Computed values

1. Sr2OPo [#129], neutral vacant strontium site (VSr) (10-fold site), 32-atom supercell, referenced to the pure elements: optB88-vdW (remark: doubtful: it includes the strain energy of another functional's geometry) formation enthalpy 6.10 eV